According to r²SCAN+rVV10, a shorted capacitor of wurtzite Al0.67Sc0.33N (0001) between Ti-ended TiN(111) electrodes (8 cation planes thick, ordered alloy with zigzag chains of the rarer cation, rock-salt TiN strained to fit the film, abrupt single-domain model, polarized from bottom to top, with one N vacancy in the layer of cation plane 4 from the bottom, one per 55 Å², neutral cell, planes counted from the interface that the polarization points away from) (remark: not checked against measurements; the electrode is strained by up to 5.6%) has a density of states at the Fermi level in cation plane 7 of 0.0052 per eV per cation and a density of states at the Fermi level in cation plane 8 of 0.017 per eV per cation.